First-principles data

According to r²SCAN+rVV10, SnReS2Se2 in #12 has a mean distance from the Re site to its 6 nearest neighbours of 2.477 Å.
According to r²SCAN+rVV10, Re3WTe2S2Se4 in Pm has a mean distance from the Re site to its 6 nearest neighbours of 2.519 Å.
According to rev-vdW-DF2, TaRe2S3Se3 in Cm has a mean distance from the Re site to its 6 nearest neighbours of 2.478 Å.
According to rev-vdW-DF2, RePtS2Se2 in #6 has a mean distance from the Re site to its 6 nearest neighbours of 2.463 Å.
At the r²SCAN+D3(BJ) level, ReWS2Se2 in #6 shows a mean distance from the Re site to its 6 nearest neighbours of 2.498 Å.